First-principles data

According to r2SCAN, V<sub>3</sub>Co<sub>2</sub> (P4/mmm, no. 123) has a net magnetization of 0.69 μB/atom.
According to WC, LaMnO<sub>3</sub> (Pm-3m, no. 221) has a net magnetization of 0.72 μB/atom.
According to r2SCAN, MoCoPt2 (P4/mmm) has a net magnetization of 0.71 μB/atom.
At the r2SCAN-L level, Na3Mn2BiO6 (C2/m) (at 5 GPa) shows a net magnetization of 0.00 μB/atom.
According to optPBE-vdW, FeAu<sub>2</sub>Ag<sub>6</sub> (C2/m, no. 12) has a net magnetization of 0.33 μB/atom.
At the AM05 level, epsilon-Fe<sub>3</sub>N (parallel spin configuration) shows a net magnetization of 1.43 μB/atom. Experiment gives Fe3N (ε, P6322) a saturation moment per atom of 1.49 μB (298 K).
According to PBEsol, KLiMnCl6 (P312) has a net magnetization of 0.33 μB/atom.
At the HSE06 level, NbVPd<sub>6</sub> (P-6m2, no. 187) shows a net magnetization of 0.29 μB/atom.